| Formula | System | Functional | Remark | C 1s XPS binding energy referred to the vacuum level of the surface before adsorption and calibrated to a single measured peak [eV] |
|---|---|---|---|---|
| (101)-oriented α-cristobalite SiO2 with 4.9 × 10¹⁴ surface Si-CH3 groups/cm² | C atom (in C4H12N2Sn, which has no bond to the surface; bonded to 3 H and N; one of 4 alike) of reacted Sn(NMe2)4 (split into C7H21N3Sn (with CH3 from the slab, with no bond to the surface) and C2H6N (on Si)), surface concentration Γ = 0.61 nm⁻² | PBEsol ΔSCF on r²SCAN+rVV10 geometries | its lab check passed, but had no case like this; other products may be lower | 290.00 |